First-principles data

We ran r2SCAN meta-GGA on Ce-doped α-Ga2O3 (space group R-3c), 1.56% Ce on the Ga sublattice, 6.5×10²⁰ cm⁻³ (periodic dopants in the neutral charge state, lattice vectors of the r2SCAN-relaxed undoped host, spin-orbit effects omitted) (remark: not checked against measurements; dopant states pin the Fermi level, so the carrier count is an estimate) and found that its mean energy of the lowest majority-spin Ce f level in the conduction band (above the valence band edge) is 3.97 eV, its bottom of the lowest majority-spin Ce f level in the conduction band (above the valence band edge) is 3.96 eV, its top of the lowest majority-spin Ce f level in the conduction band (above the valence band edge) is 3.97 eV, its filling of the lowest majority-spin Ce f level in the conduction band is 88 % and its share on Ce of the lowest majority-spin Ce f level in the conduction band is 97 %.